First-principles data

formula & space group & method & remark & enthalpy of formation [eV atom⁻¹] & lab value \\
\hline
In4PAsSb2 & P3m1 & r2SCAN & - & -0.26 & - \\
SnGeSe4 & C2/c & N12 & doubtful: it includes the strain energy of another functional's geometry & -0.23 & - \\
monoclinic FePd$_4$Co$_4$ & C2/m & HSE06 & doubtful: it includes the strain energy of another functional's geometry & -0.27 & - \\
TiWNiCu & P4mm & r2SCAN & doubtful: it includes the strain energy of another functional's geometry & 0.04 & - \\
Sc2InN & Cmcm & MS1 & doubtful: it includes the strain energy of another functional's geometry & -1.19 & - \\
monoclinic Hf$_2$VTe$_6$ & C2/m & PET-OMat-S (machine-learned potential) & doubtful: it includes the strain energy of another functional's geometry & -0.63 & - \\
In3GaV4O16 & C2 & r2SCAN & - & -2.27 & - \\
CsAgBr2 & P4/nmm & r2SCAN & - & -1.36 & - \\
orthorhombic Sr$_2$Pd$_3$P$_3$ & Immm & AM05 & doubtful: it includes the strain energy of another functional's geometry & -0.94 & - \\
monoclinic ordered Zn$_{0.5}$Hg$_{0.5}$Se & Cm & MACE-MPA-0 (machine-learned potential) & - & -0.45 & - \\
monoclinic RhPt$_2$Bi$_4$ & C2/m & vdW-DF2 & doubtful: it includes the strain energy of another functional's geometry & 0.06 & - \\
monoclinic GaS & C2/m & r²SCAN+D3(BJ) & - & -0.79 & GaS (P63/mmc): formation enthalpy -50 kcal/mol (298 K) \\
orthorhombic Ag$_2$Zn$_4$AlGaO$_8$ & Amm2 & r2SCAN & - & -1.66 & - \\
hexagonal ScNb$_2$B$_6$ & P6/mmm & PET-MAD-S 1.6 (machine-learned potential) & - & -0.90 & - \\
rhombohedral Ag$_2$Cu$_2$In & R$\bar{3}$m & PBEsol & - & 0.16 & - \\
orthorhombic ordered Zr$_{0.5}$Ti$_{0.5}$O$_2$ & Pmn2$_1$ & r2SCAN & - & -3.44 & ZrTiO4 (Pbcn): formation enthalpy -2024.1 kJ/mol (298 K) \\